* tetragonal Au2Zn2Sb in I4/mmm, no. 139, wavelength: 633, thickness: 10: GGA-PBEsol lowest plasma energy ħω_p over all polarisations 4.74 eV, middle principal plasma frequency normalised by the highest 1, reflectance at 633 nm 70 %, −Re(ε)/Im(ε) at a wavelength of 633 nm 0.56, lightness L* 86, a* value 1
* orthorhombic SrPtIn2 in Cmcm, no. 63: r²SCAN lowest plasma energy ħω_p over all polarisations 3.42 eV, solar absorptance α_s (flat surface) 42 %, −Re(ε)/Im(ε) at a wavelength of 633 nm 0.08, reflectance at 633 nm 51 %